When the Mg_Si-H_i associate in beta-Si3N4 in P63/m, hexagonal (total spin moment of 1 μB in the 0 charge state and 0 μB in the -1 charge state, with a metastable structure in the 0 charge state) is calculated with hybrid DFT (HSE06), the (0/-) acceptor level above the valence band is 0.49 eV and the (0/-) acceptor level below the conduction band is 5.27 eV. When the reaction Hf-N + H2 → Hf-H + H-N of one molecule with one Hf-N bond in a-Hf2Si2O5N2 (at one 2.05 Å bond picked for a low transition state, with the attacked Hf bonded to 4 O and 1 N, and the leaving N to 1 Si and 2 Hf at angles of 99° and 122° to the bond, with the molecule beside it, before it reacts) is calculated with r2SCAN+rVV10 (remark: a learned potential made the glass), the Bader effective charge of the Hf being attacked is 2.60 e, the leaving N Bader charge is -1.94 e, the Bader charge q of the attacking H from the incoming molecule is -0.09 e and the Bader charge q(H) of the transferred atom is 0.08 e. We ran DFT (r2SCAN) on Ni3Si in Pm-3m, cubic (L1_2 phase, under uniaxial tensile stress along [110]) (remark: past the first instability in r2SCAN) and found that its minimum acoustic wave modulus ρv_min² (5% strain in tension) is 54.8 GPa and its minimum acoustic wave modulus ρv_min² (8.1% strain in tension) is 17.3 GPa. When an ordered monolayer of the carboxylic acid C13H10O2 (R-COOH → RCOO* + ½ H2, R = biphenyl-4-yl) on Co(0001) (clean surface) (2-molecule cell, 3.81 molecules/nm²) is calculated with BEEF-vdW on rev-vdW-DF2 geometries (remark: not checked against measurements), the energy change per molecule on reaction of the gas with the uncoated surface (negative if energy is released) is -1.35 eV and the φ (uncoated substrate) is 5.14 eV. When the Bi_Y defect in cubic Y2O3 in Ia-3, cubic (charge +1, spin 1/2, on the Y site with 6 O at a mean 2.28 Å, about S6 symmetry, nucleus: Y with 6 O at 2.22 to 2.37 Å, 3.55 Å from the atom with the most spin, mean of 6 alike) is calculated with r2SCAN on HSE06 geometries (remark: this charge is never the stable one; the isotropic part lacks core polarization), the isotropic hyperfine constant a of yttrium-89 is 0.70 MHz and the anisotropic ⁸⁹Y hyperfine parameter b (A∥ = a + 2b) is -0.12 MHz. When the Cl_O-F_O associate in sapphire (Al2O3) (charge +1, spin 1/2, about C1 symmetry, nucleus: Al with 5 O at 1.80 to 2.20 Å, with the most spin) is calculated with DD-PBE0 on HSE06 geometries (remark: this charge is never the stable one; the isotropic part lacks core polarization), the ²⁷Al isotropic hyperfine coupling constant is 644 MHz and the ²⁷Al anisotropic hyperfine constant b (A∥ = a + 2b) is 26.6 MHz. We ran LAK ΔSCF on r2SCAN geometries on a metal with a share of the trapped electrons at interstitial H (charge -1; with two electrons trapped on metals) in amorphous phase of In-Ga-Zn-O with 2:1:3 cation stoichiometry (remark: not checked against measurements; a learned potential made the glass; most sites may ionize in a larger cell; some sites include a lasting rearrangement of the glass; most sites are probably less stable than at charge +1) and found that its 1σ spread of the Zn 2p core-level binding-energy shift over 12 sites where that atom is Zn is 0.25 eV. We ran ωB97X-D3(BJ) on the reactant complex of the gas-phase reaction MoH2Cp2 + SiF(OSiH3)3 → MoH2CpF + Si(OSiH3)3(cyclo[CHCHCHCHCH]) (singlet; second reactant: a molecular model of a fluoride; surface modeled: silica) and found that its distance between the Si and C atoms that become bonded in the reaction is 3.91 Å and its Si-C Mayer bond order (bond formed by the reaction) is 0.00. We ran RPBE on an isolated Co adatom on Mo(110) with 25% Ir in the top layer (remark: not checked against measurements; the added element's arrangement is assumed) and found that its hopping barrier along the easiest diffusion direction is 0.585 eV. We ran r2SCAN-D4/SMD//B3LYP-D4 on the aqueous cleavage of the Ti-O bond of Ti(OSiH3)2(OH)-OSiH3 (a cluster model of a silicate of Ti) by HF (3 further explicit waters, etchant at 1 mol/L, a path on which the metal first binds the new group) (remark: this method missed its lab check; the change with temperature is unreliable; the metal has fewer neighbors than in many solids, so may react far more easily than its film; the metal may hold too few waters; ωB97M-V's barriers on metals are below measured ones; forms with a further bridge, which can be much lower, were left out) and found that its common logarithm of the transition-state theory (TST) rate per bond per second in 1 molar etchant at 80 °C is 5.9. We ran HSE06+D3(BJ) on an S vacancy near the interface of amorphous SiO2 on single-layer MoS2 (in monolayer MoS2, 1.5 Å from interface 1, coordinated by 3 Mo) (remark: one site in one model) and found that its M_tot (spin) for charge state -2 is 2 μ_B, its minimum molybdenum–molybdenum separation across the vacancy in the -2 charge state is 3.17 Å and its highest Hirshfeld atomic spin density, on Mo, q = -2 is 0.68 μ_B. When an N atom (in a molecule with no bond to the surface; bonded to H and 2 Si) of intact adsorbed SiMe3(NHSiMe3) on adsorbate-free Ir (111) facet (coverage 0.98 × 10¹⁴ cm⁻²) is calculated with r2SCAN ΔSCF on r2SCAN+rVV10 geometries (remark: its lab check passed, but had no case like this; at best metastable, as a reacted form is lower), the binding energy of the N 1s photoemission line (zero at the Fermi level, calibrated using one measured line) is 396.74 eV.